Calculated properties

Within r2SCAN+rVV10, a single Mo adatom on Mg-substituted Ta(110) (Mg in 1/4 of the top layer) (remark: not checked against measurements; the search for paths was incomplete; the adatom is metastable, as it's lower once it enters or rearranges the surface; a saddle lies slightly off the traced path; the added element's arrangement is assumed) is found to have a hopping diffusion barrier in the easiest direction of 1.529 eV and a barrier for exchange with a surface atom of 0.802 eV.

Within HISS, oxygen interstitial (O_i) in amorphous In-Zn oxide with In:Zn = 5:1 (at a site where it rests at charge 0 as a peroxide ion, with O bonded to In at 2.24 Å, In at 2.26 Å, In at 2.48 Å, and O bonded to Zn at 1.99 Å, In at 2.16 Å, In at 2.47 Å) (remark: a learned potential made the glass; not checked against measurements, and a related check on crystals missed; one site in one model) is found to have a transition level below conduction band (0/-2) of 0.93 eV and a transition level above valence band (0/-2) of 1.89 eV.

Interstitial C in 4H-SiC (space group P63mc) (4H polytype, charge 0, spin 1, about Cs symmetry, nucleus: C with 4 Si at 1.85 to 1.91 Å, 3.75 Å from the atom with the most spin, mean of 4 alike) was studied in HSE06 hybrid DFT, where its principal ¹³C hyperfine value (smallest in size) equals 15.7 MHz, its principal ¹³C hyperfine value (middle in size) equals 15.7 MHz, its principal ¹³C hyperfine value (largest in size) equals 20.4 MHz and its core-polarization part of the isotropic ¹³C hyperfine coupling equals -0.92 MHz.

Within r2SCAN meta-GGA, Ni substituting for Al at the Σ3 (111)[1-10] symmetric tilt grain boundary in CsCl-type NiAl (substituting on the most open Al site, one antisite atom per 0.57 nm²) (remark: not checked against measurements) is found to have a segregation energy from a substitutional site in bulk NiAl (negative if bound) of 0.15 eV.

Within HSE06 on r2SCAN+rVV10 geometries, Ta-substituted 2H-MoTe2 (P63/mmc, 12.5% of the Mo sublattice, 1.6×10²¹ dopants/cm³) (ordered uncharged dopants in a bulk layered crystal, r2SCAN+rVV10-optimized lattice of the undoped material, spin-orbit effects ignored) (remark: not checked against measurements) is found to have a number of free holes per dopant of 1 and a calculated band gap of the undoped host of 1.181 eV.

MoSi2 (space group I4/mmm) (C11b structure, in compression along [110], other stresses relaxed) was studied in r2SCAN meta-GGA (remark: past the first instability in r2SCAN), where its true compressive stress (at 16% compressive strain) equals 92.4 GPa, its true compressive stress (at 18% compressive strain) equals 94.7 GPa, its true compressive stress (at 19% compressive strain) equals 92.6 GPa and its true compressive stress (at 20% compressive strain) equals 84.6 GPa.

Within HSE06 on r2SCAN geometries, an O atom (bonded to 1 In and 3 Zn at 1.95 to 2.17 Å) in a-In-Zn-O (cation ratio In:Zn = 1:1) (defect-free, melt-quenched sample 3) (remark: such values missed their lab check; a learned potential made the glass) is found to have a quadrupole coupling C_Q of ¹⁷O of -3.19 MHz.

Within ωB97M-V//ωB97X-D3(BJ), gaseous BiPh (name: phenylbismuth) (remark: the singlet is spin-contaminated, so the true gap is probably about twice this) is found to have an electronic energy of the singlet relative to the triplet of 0.24 eV.